compound, symmetry, case, functional, remark, result
As6 B1 Ga1 In4, #1, "neutral Ga_{In} defect (site 1 of 4), pure-element reservoirs, 36-atom supercell", SG4, doubtful: it includes the strain energy of another functional's geometry, energy of formation -0.37 eV
Ga6 Ir2 Rh1, #164, "neutral Ga_{Rh} defect, pure-element reservoirs, 36-atom supercell", DFT (PBEsol), doubtful, energy of formation 1.28 eV
Cd6 O8 Sn1, #225, "neutral Vac_{O} defect (6-fold site), calculated in a cell of 30 atoms", HSE06 hybrid DFT, -, calculated largest spacing between adjacent energy levels near the Fermi level 0.266 eV; calculated gap between the highest occupied and lowest unoccupied levels 0.266 eV
Au5Al, P-62m, "(10-10) surface, 12.9 Å film", HSE06 hybrid DFT, -, density of states within about 0.2 eV of the Fermi energy 0.274 states/eV per atom
ordered Sc0.625Ga0.375N, #10, "In_{Ga} defect (site 2 of 2), 1-in-6 replacement", DD-r2SCANH, -, calculated largest spacing between adjacent energy levels near the Fermi level 2.367 eV; calculated gap between the highest occupied and lowest unoccupied levels 2.367 eV
Mg2 Rh1 Zr1 (100), #139, 4.3 Å slab, DFT (PBEsol), -, density of states within about 0.2 eV of the Fermi energy 0.792 states/eV per atom
Al2 O1 Se2, #44, -, LMBJ, -, calculated VBM–CBM gap 4.54 eV
stannite Cu2HgSnSe4, I-42m, "Re substituting for Sn, 1 in 4", N12, "doubtful: the moment doesn't fit the electron count, so bands are partly filled on this k-mesh", net magnetic moment of the simulation cell (spin only) 1.235 Bohr magnetons; largest local spin magnetic moment μ_spin 0.660 Bohr magnetons